Relaxed structures from a DFT study of NH2 adsorbed on Rh(100)

They can include metastable forms and reference structures, such as a clean host or a free molecule. Learned potentials proposed many of the starting structures, and made any amorphous part.

A slab (H2NRh80), relaxed in rev-vdW-DF2 with the first 48 atoms held:
83
Lattice="10.7803 0 0 0 10.7803 0 0 0 22.5" pbc="T T F"
Rh 0 0 6
Rh 2.695 0 6
Rh 5.39 0 6
Rh 8.085 0 6
Rh 0 2.695 6
Rh 2.695 2.695 6
Rh 5.39 2.695 6
Rh 8.085 2.695 6
Rh 0 5.39 6
Rh 2.695 5.39 6
Rh 5.39 5.39 6
Rh 8.085 5.39 6
Rh 0 8.085 6
Rh 2.695 8.085 6
Rh 5.39 8.085 6
Rh 8.085 8.085 6
Rh 1.347 1.347 7.906
Rh 4.043 1.347 7.906
Rh 6.738 1.347 7.906
Rh 9.433 1.347 7.906
Rh 1.347 4.043 7.906
Rh 4.043 4.043 7.906
Rh 6.738 4.043 7.906
Rh 9.433 4.043 7.906
Rh 1.347 6.738 7.906
Rh 4.043 6.738 7.906
Rh 6.738 6.738 7.906
Rh 9.433 6.738 7.906
Rh 1.347 9.433 7.906
Rh 4.043 9.433 7.906
Rh 6.738 9.433 7.906
Rh 9.433 9.433 7.906
Rh 0 0 9.811
Rh 2.695 0 9.811
Rh 5.39 0 9.811
Rh 8.085 0 9.811
Rh 0 2.695 9.811
Rh 2.695 2.695 9.811
Rh 5.39 2.695 9.811
Rh 8.085 2.695 9.811
Rh 0 5.39 9.811
Rh 2.695 5.39 9.811
Rh 5.39 5.39 9.811
Rh 8.085 5.39 9.811
Rh 0 8.085 9.811
Rh 2.695 8.085 9.811
Rh 5.39 8.085 9.811
Rh 8.085 8.085 9.811
Rh 4.043 1.344 11.74
Rh 1.355 1.355 11.741
Rh 6.73 1.355 11.74
Rh 9.433 1.351 11.738
Rh 1.355 4.035 11.741
Rh 4.043 4.047 11.741
Rh 6.73 4.035 11.74
Rh 9.433 4.039 11.738
Rh 1.343 6.736 11.726
Rh 4.042 6.739 11.729
Rh 6.742 6.736 11.726
Rh 9.433 6.737 11.73
Rh 1.342 9.434 11.726
Rh 4.042 9.431 11.729
Rh 6.742 9.434 11.726
Rh 9.433 9.434 11.73
Rh 2.688 5.409 13.545
Rh 5.397 5.409 13.545
Rh 2.688 10.762 13.544
Rh 5.397 10.762 13.544
Rh 0.004 2.695 13.559
Rh 8.081 2.695 13.559
Rh -0.001 5.393 13.555
Rh 8.086 5.393 13.556
Rh 0.002 8.085 13.554
Rh 2.694 8.085 13.551
Rh 5.391 8.085 13.551
Rh 8.084 8.085 13.554
Rh -0.001 10.778 13.555
Rh 8.086 10.778 13.555
Rh 2.667 2.696 13.656
Rh 5.418 2.696 13.655
N 4.043 2.692 15.176
H 4.046 1.852 15.761
H 4.045 3.528 15.768

A slab (H2NRh80), relaxed in rev-vdW-DF2 with the first 48 atoms held:
83
Lattice="10.7803 0 0 0 10.7803 0 0 0 22.5" pbc="T T F"
Rh 0 0 6
Rh 2.695 0 6
Rh 5.39 0 6
Rh 8.085 0 6
Rh 0 2.695 6
Rh 2.695 2.695 6
Rh 5.39 2.695 6
Rh 8.085 2.695 6
Rh 0 5.39 6
Rh 2.695 5.39 6
Rh 5.39 5.39 6
Rh 8.085 5.39 6
Rh 0 8.085 6
Rh 2.695 8.085 6
Rh 5.39 8.085 6
Rh 8.085 8.085 6
Rh 1.347 1.347 7.906
Rh 4.043 1.347 7.906
Rh 6.738 1.347 7.906
Rh 9.433 1.347 7.906
Rh 1.347 4.043 7.906
Rh 4.043 4.043 7.906
Rh 6.738 4.043 7.906
Rh 9.433 4.043 7.906
Rh 1.347 6.738 7.906
Rh 4.043 6.738 7.906
Rh 6.738 6.738 7.906
Rh 9.433 6.738 7.906
Rh 1.347 9.433 7.906
Rh 4.043 9.433 7.906
Rh 6.738 9.433 7.906
Rh 9.433 9.433 7.906
Rh 0 0 9.811
Rh 2.695 0 9.811
Rh 5.39 0 9.811
Rh 8.085 0 9.811
Rh 0 2.695 9.811
Rh 2.695 2.695 9.811
Rh 5.39 2.695 9.811
Rh 8.085 2.695 9.811
Rh 0 5.39 9.811
Rh 2.695 5.39 9.811
Rh 5.39 5.39 9.811
Rh 8.085 5.39 9.811
Rh 0 8.085 9.811
Rh 2.695 8.085 9.811
Rh 5.39 8.085 9.811
Rh 8.085 8.085 9.811
Rh 1.355 1.34 11.74
Rh 4.035 1.34 11.741
Rh 6.736 1.352 11.726
Rh 9.434 1.352 11.726
Rh 1.351 4.042 11.739
Rh 4.039 4.042 11.738
Rh 6.737 4.043 11.73
Rh 9.434 4.043 11.73
Rh 1.355 6.745 11.74
Rh 4.035 6.746 11.741
Rh 6.736 6.733 11.726
Rh 9.434 6.733 11.726
Rh 1.343 9.433 11.741
Rh 4.047 9.433 11.74
Rh 6.739 9.433 11.729
Rh 9.431 9.433 11.729
Rh 5.408 0.006 13.545
Rh 10.762 0.007 13.544
Rh 5.408 8.079 13.545
Rh 10.761 8.079 13.544
Rh 8.085 0.001 13.551
Rh 2.695 2.691 13.559
Rh 5.393 2.696 13.556
Rh 8.085 2.693 13.554
Rh 10.778 2.696 13.555
Rh 2.695 5.394 13.559
Rh 5.393 5.389 13.555
Rh 8.085 5.392 13.554
Rh 10.778 5.389 13.555
Rh 8.085 8.084 13.551
Rh 2.696 0.028 13.655
Rh 2.695 8.057 13.656
N 2.685 9.431 15.177
H 1.846 9.432 15.763
H 3.522 9.434 15.767
